Calculated properties

Q: What does RPBE//rev-vdW-DF2 give for an adlayer of atomic C on Al/Cu-terminated η2-CuAl(001) (axes b < c < a) (1.23 nm² cell) (remark: not checked against measurements; the surface itself rearranges; lies above a mixture of thinner and denser layers in rev-vdW-DF2)?
A: The mean formation energy per adsorbate (2.4 per nm², against CH4(g) and H2(g)) is 2.70 eV, the mean formation energy per adsorbate (4.1 per nm², against CH4(g) and H2(g)) is 2.67 eV, the mean formation energy per adsorbate (6.5 per nm², against CH4(g) and H2(g)) is 2.68 eV and the mean formation energy per adsorbate (8.9 per nm², against CH4(g) and H2(g)) is 2.80 eV.

Task: estimate the optB88-vdW//rev-vdW-DF2 result for atomic nickel adsorbed as a layer on Al-terminated Ni<sub>2</sub>Al<sub>3</sub>(10-11) (1.21 nm² cell) (remark: not checked against measurements).
Answer: mean formation energy per adsorbate (20.7 per nm², against Ni(s)) -0.04 eV

Q: What does rev-vdW-DF2 give for an adlayer of OH on Al-terminated D023-ZrAl3(110) (1.47 nm² cell) (remark: not checked against measurements; the surface itself rearranges)?
A: The mean formation energy per adsorbate (10.2 per nm², against H2O(g) and H2(g)) is -1.50 eV, the mean formation energy per adsorbate (12.2 per nm², against H2O(g) and H2(g)) is -1.48 eV, the mean formation energy per adsorbate (14.3 per nm², against H2O(g) and H2(g)) is -1.47 eV and the mean formation energy per adsorbate (16.3 per nm², against H2O(g) and H2(g)) is -1.45 eV.

Q: What does optB88-vdW//rev-vdW-DF2 give for NH<sub>2</sub>/Rh(100) (1.16 nm² cell)?
A: The mean formation energy per adsorbate (11.2 per nm², against NH3(g) and H2(g)) is -0.24 eV, the mean formation energy per adsorbate (12.0 per nm², against NH3(g) and H2(g)) is -0.15 eV and the mean formation energy per adsorbate (13.8 per nm², against NH3(g) and H2(g)) is 0.00 eV.

Task: estimate the r2SCAN+rVV10//rev-vdW-DF2 result for C adatom overlayer on Ir(100) (1.19 nm² cell) (remark: the surface itself rearranges; lies above a mixture of thinner and denser layers in rev-vdW-DF2).
Answer: mean formation energy per adsorbate (8.4 per nm², against CH4(g) and H2(g)) 1.45 eV and mean formation energy per adsorbate (11.8 per nm², against CH4(g) and H2(g)) 1.84 eV

Q: What does RPBE//rev-vdW-DF2 give for an adlayer of RuCp on Al/Ru-terminated RuAl(110) (1.77 nm² cell) (remark: not checked against measurements; at best metastable in rev-vdW-DF2; a forced packing, past saturation)?
A: The mean formation energy per adsorbate (4.5 per nm², against Ru(s), CH4(g) and H2(g)) is 7.41 eV.

Q: What does rev-vdW-DF2 give for an adlayer of NiCp on Ni/Si-terminated NiSi(010) (axes b < a < c) (1.73 nm² cell) (remark: not checked against measurements; a forced packing, past saturation)?
A: The mean formation energy per adsorbate (4.6 per nm², against Ni(s), CH4(g) and H2(g)) is 5.30 eV and the mean formation energy per adsorbate (5.2 per nm², against Ni(s), CH4(g) and H2(g)) is 5.80 eV.